Computed values

When MoTaAlC in P-6m2 is calculated with LAK (remark: doubtful: it includes the strain energy of another functional's geometry), the E_f is -0.36 eV per atom.
When AlN (P63mc) is measured, the band gap is 6.23 eV (300 K). When wurtzite aluminum nitride is calculated with DD-r2SCANH, the computed minimum direct energy gap is 6.552 eV.
We ran PET-MAD-S 1.6 (machine-learned potential) on B20 ruthenium monosilicide (+1% uniaxial strain along [110]) and found that its volume per atom is 13.2 Å³/atom.
When B2NP in Pmn21 is calculated with RPA@r2SCAN, the E_f is -0.38 eV per atom.
We ran HSE06 on ordered CuTa0.25Nb0.75O3 in C2 and found that its mass per unit volume is 5.350 g/cm³, its average nearest-neighbour interatomic distance is 1.841 Å, its lattice parameter a is 9.560 Å, its b lattice parameter is 8.554 Å, its c-axis length is 6.880 Å and its conventional-cell β is 88.05 deg.
We ran r2SCAN on MoRu3Cu2 in P4/mmm and found that its E_f is 0.30 eV per atom.
We ran PBEsol on LaPbO2Br in I4mm (+1% biaxial strain in the (001) plane) and found that its volume per atom is 21.5 Å³/atom.
When CaLa2AuAl3Ge2 in Amm2 is calculated with r2SCAN+SOC, the volume per atom is 22.6 Å³/atom.